First-principles data

crystal  symmetry  system  theory  remark  change in average atomic volume [%]
K₂AgVSe₄  Fddd, no. 70  Cl replacing Se, site fraction 1/16  hybrid DFT (HSE06)  -  1.424
RbCl₂F  Cm, no. 8  Br replacing F, site fraction 1/9  DFT (PBEsol)  doubtful  2.644
TiNb₃S₆  P6₃22, no. 182  P replacing S, site fraction 1/24  DFT (r2SCAN)  doubtful: the cells may be in different spin or electronic states, so their differences needn't come from the stated change  0.173
Zr₂Ti₂VN₅  R-3m, no. 166  Na replacing Zr, site fraction 1/8  DFT (r2SCAN)  doubtful: the cells may differ in a second way, such as a distortion that only some of them made, so their differences needn't come from the stated change  -0.362